Ba3SrMg4 (P4/mmm) (+1.5% uniaxial strain along [001]) was studied in HSE06, where its computed VBM–CBM gap equals 0.00 eV.